Task: estimate the DFT-r2SCAN result for SrN3Br in P21/m.
Answer: mean Br-site bond distance (CN = 16) 3.416 Å